First-principles data

Mn2AlB2 MAB phase, Mo on the Mn site, 1 in every 10 substituted by PET-OMat-S (machine-learned potential) => substitutional energy 0.48 eV
4H-CdI2, Se on the I site (site 1 of 2), 1 in every 16 substituted by MACE-MPA-0+D3(BJ) (machine-learned potential) => substitutional energy 1.31 eV
Pt3TeS3Se2 (space group Cm, monoclinic), In on the Pt site (next to 3 S, 1 Se and 2 Te), 1 in every 9 substituted by DFT (PBE) (remark: doubtful: it includes the strain energy of another functional's geometry) => substitutional energy 0.15 eV
TiTaAl4 (space group Amm2), Fe substituting for Al (site 3 of 4), 1 in 24 by PET-OMat-S (machine-learned potential) => substitutional energy 0.22 eV